DFT results

Calculations on K2Na2Ag2SbBi [Pm] with DFT (PBEsol) yield a mean distance from Na to its 15 nearest neighbours of 3.740 Å and a mean distance from K to its 15 nearest neighbours of 3.733 Å.